First-principles data

When SnSSe [R3m, no. 160] is calculated with r2SCAN+D3(BJ) (remark: doubtful: it relaxed to a cell whose proportions differ from the given one's by over 8%), the V/N is 23.8 Å^3/atom.
When Mg4RhPd2Ag [R-3m] (+1% biaxial strain in the (0001) plane) is calculated with PET-OMat-S (machine-learned potential), the V/N is 16.6 Å^3/atom.
When La4FeCuCo2Ge8 [Cm, no. 8] (-3% isotropic strain within the (001) plane) is calculated with DFT-r2SCAN, the V/N is 18.8 Å^3/atom.
We ran DFT-PBEsol on AgSn2InTe4 [P2/m] and found that its V/N is 28.1 Å^3/atom.
We ran DFT-PBEsol on rubidium manganese oxide (Rb3MnO4) [I-42m, no. 121] and found that its V/N is 20.4 Å^3/atom.
When Mn5CuGe2 [Amm2] (-3% uniaxial strain along [010]) is calculated with DFT-r2SCAN, the V/N is 13.6 Å^3/atom.
We ran DFT (LDA) on Ag2ZnSnSe3Te [Cm, no. 8] and found that its V/N is 26.7 Å^3/atom.
We ran DFT-r2SCAN on intermetallic Ca2Pd3AgSn4 [P-4m2, no. 115] and found that its V/N is 22.8 Å^3/atom.
When vanadium cobalt boride (VCo3B2) [P6/mmm, no. 191] is calculated with DFT-HSE06, the V/N is 9.1 Å^3/atom.
We ran DFT-HSE06 on Gd2Co2B3C [P1, no. 1] and found that its V/N is 13.6 Å^3/atom.
We ran DFT-PBEsol on Al2InGa5As7Sb [Pm, no. 6] (uniaxially strained by +1% along [001]) and found that its V/N is 24.5 Å^3/atom.
We ran DFT-PBEsol on lithium sodium lead chloride (LiNaPb2Cl6) [R3, no. 146] (ordered R3 structure with 100% unlike-atom pairs) and found that its V/N is 26.1 Å^3/atom.
When zirconium tantalum molybdenum sulfide (ZrTaMo2S8) [Pmm2, no. 25] (-1% isotropic strain within the (010) plane) is calculated with r2SCAN+rVV10, the V/N is 19.1 Å^3/atom.
When Zn5S2Se2Te [C2/m, no. 12] is calculated with DFT-PBEsol, the V/N is 18.5 Å^3/atom.
When sodium thallium indium chloride (Na2TlInCl4) [Imma, no. 74] is calculated with DFT-HSE06, the V/N is 28.1 Å^3/atom.
When Mg4MnCd3S4Te4 [Cm] (+4.5% uniaxial strain along [010]) is calculated with DFT-r2SCAN, the V/N is 28.7 Å^3/atom.